Calculated properties

Q: What does r²SCAN give for MnP-type PdSn?
A: The density of states within about 0.2 eV of the Fermi level is 0.225 states/eV per atom.

Task: estimate the r²SCAN result for a (110) film of PtNiZn2 (about 9 Å thick ({101} on the underlying tetragonal axes), with Pd for the outermost Ni) (remark: doubtful).
Answer: density of states within about 0.2 eV of the Fermi level 0.307 states/eV per atom

Q: What does r²SCAN give for the (100) facet of YNi2Si2 (I4/mmm, No. 139) (thickness t = 3.9 Å)?
A: The density of states within about 0.2 eV of the Fermi level is 0.659 states/eV per atom.

Task: estimate the PBEsol result for TaSnTe4 (P2/m, No. 10).
Answer: density of states within about 0.2 eV of the Fermi level 0.464 states/eV per atom

Q: What does revPBE give for the (010) facet of MnP-type PdSi (Pnma, No. 62) (thickness t = 5.2 Å)?
A: The density of states within about 0.2 eV of the Fermi level is 0.406 states/eV per atom.

Task: estimate the PBE result for the (110) surface of CoNiAl2 (P4/mmm) (6.1 Å film).
Answer: density of states within about 0.2 eV of the Fermi level 0.572 states/eV per atom, spin polarisation near the Fermi level 5.00 % and largest spin moment on one atom 0.305 μB

Q: What does WC give for MoAlB MAB phase?
A: The density of states within about 0.2 eV of the Fermi level is 0.238 states/eV per atom.

Q: What does r²SCAN give for the (11-20) surface of HfWN2 (P-6m2) (5.8 Å film)?
A: The density of states within about 0.2 eV of the Fermi level is 0.612 states/eV per atom.

Task: estimate the PBE result for the (110) surface of Pd (Fm-3m) (11.1 Å film).
Answer: density of states within about 0.2 eV of the Fermi level 2.317 states/eV per atom

Q: What does rev-vdW-DF2 give for the (010) surface of NbWGe2Si2 (Cm) (9.8 Å film)?
A: The density of states within about 0.2 eV of the Fermi level is 0.506 states/eV per atom.

Task: estimate the PBEsol result for the (10-10) facet of Os (P6_3/mmc, No. 194) (thickness t = 14.2 Å).
Answer: density of states within about 0.2 eV of the Fermi level 0.962 states/eV per atom

Task: estimate the LDA result for the (100) facet of Li4Mg (C2/m, No. 12) (thickness t = 20.5 Å).
Answer: density of states within about 0.2 eV of the Fermi level 0.508 states/eV per atom

Q: What does PBEsol give for TiNiSi2 (Pmn2_1, No. 31)?
A: The density of states within about 0.2 eV of the Fermi level is 0.369 states/eV per atom.

Task: estimate the PBE result for the (010) surface of α-Bi2Pd (C2/m) (6.5 Å film).
Answer: density of states within about 0.2 eV of the Fermi level 0.515 states/eV per atom

Task: estimate the RPBE result for the (100) facet of ordered Sn0.5Si0.5 (I-4m2, No. 119) (thickness t = 13.4 Å).
Answer: density of states within about 0.2 eV of the Fermi level 0.519 states/eV per atom

Q: What does PBEsol give for ordered Ge2.5Si0.5C (P3m1, No. 156)?
A: The density of states within about 0.2 eV of the Fermi level is 0.133 states/eV per atom.

Q: What does PBEsol give for the (110) facet of PtAu (P4/mmm, No. 123) (thickness t = 10.1 Å) (remark: doubtful: the k-mesh, or the interpolation on it, may be too coarse)?
A: The density of states within about 0.2 eV of the Fermi level is 0.932 states/eV per atom.

Task: estimate the PBEsol result for Ta2WMo2 (Fmmm, No. 69).
Answer: density of states within about 0.2 eV of the Fermi level 0.550 states/eV per atom

Q: What does r²SCAN give for the (100) facet of B11 TiCu (thickness t = 4.7 Å)?
A: The density of states within about 0.2 eV of the Fermi level is 1.067 states/eV per atom.

Q: What does LDA give for the (111) facet of face-centered cubic Ba (thickness t = 10.7 Å) (remark: doubtful)?
A: The density of states within about 0.2 eV of the Fermi level is 1.752 states/eV per atom.

Q: What does RPBE give for the (110) facet of B2 NiAl (Pm-3m, No. 221) (thickness t = 12.2 Å)?
A: The density of states within about 0.2 eV of the Fermi level is 0.478 states/eV per atom.

Q: What does LDA give for TiSi (Cmmm, No. 65)?
A: The density of states within about 0.2 eV of the Fermi level is 0.556 states/eV per atom and the mean Fermi velocity is 4.303 10⁵ m/s.

Q: What does PBE give for TiCrSe2 (P-3m1, No. 164)?
A: The density of states within about 0.2 eV of the Fermi level is 0.601 states/eV per atom, the spin polarisation near the Fermi level is -1.25 % and the largest spin moment on one atom is 3.350 μB.

Task: estimate the PBEsol result for the (100) surface of HfVNiSi2 (I-4m2) (7.5 Å film).
Answer: density of states within about 0.2 eV of the Fermi level 0.949 states/eV per atom